First-principles data

Crystal	Case	Method	Minimum S–Rh separation [Å]	S solute Bader net charge [e]	Dilation normal to the GB plane relative to the clean GB [Å]
S at the Σ11 STGB (boundary plane (113), tilt axis [1$\bar{1}$0]) in fcc Rh	interstitial, 1.19 solute atoms per nm²	DFT-r2SCAN	2.18	-0.32	0.10